First-principles data

When InGa<sub>2</sub>PBi<sub>2</sub> [I-4m2] (uniaxially strained by -1% along [100]) is calculated with SevenNet-0 (machine-learned potential), the strain energy per atom is 0.103 meV/atom and the uniaxial stress (tension positive) is -0.108 GPa.
When ZnMgSeTe [P3m1] is calculated with GLLB-SC, the electron effective mass m* is 0.14 mₑ.
When K2TaVO6 [Fm-3m] is calculated with PBEsol (remark: without LO-TO splitting), the maximum zone-center phonon frequency (no LO-TO splitting) is 867 cm-1.
When RbScTi<sub>2</sub>O<sub>6</sub> [I-42m] (at 5 GPa) is calculated with PBEsol, the volume per atom is 10.9 Å3/atom.